Within r2SCAN+rVV10, atomic fluorine on hydrogen-terminated germanium (100) (2×1) with one hydrogen per dimer atom (surface coverage 0.78 /nm²) (remark: a bond of the surface opens) is found to have a shortest adsorbate–surface F–Ge distance of 1.78 Å.